Calculated properties

[PET-OMat-S (machine-learned potential)] Pt4SSe6Te (P3m1), Cl substituting for Se (site 3 of 6), 1 in 24 (remark: doubtful: it includes the strain energy of another functional's geometry): substitution energy = 0.22 eV
[DFT-PBE] trigonal CuScTe2 (P3m1): lattice constant a = 4.235 Å, lattice constant c = 6.793 Å, density = 5.723 g/cm³, mean distance to the nearest neighbour = 2.670 Å, shortest distance between two atoms = 2.587 Å
[PBE+D3] InGaAlSb3 (P3m1), (11-20) surface, 8.9 Å film (remark: doubtful: it includes the strain energy of another functional's geometry): surface energy = 0.59 J/m²
[PET-OMat-S (machine-learned potential)] Cd5HgS3Te3 (P3m1), I substituting for Te (site 2 of 3), 1 in 9: substitution energy = -0.08 eV